When In2GaAlSb2As2 in Cm is calculated with HSE03 (remark: doubtful: it includes the strain energy of another functional's geometry), the In₂GaAlSb₄–In₂GaAlAs₄ mixing energy (Cm endmembers as reference) is 19.63 meV atom⁻¹.
When In2GaAlSbAs3 in Cm is calculated with PBEsol, the In₂GaAlSb₄–In₂GaAlAs₄ mixing energy (Cm endmembers as reference) is 30.63 meV atom⁻¹.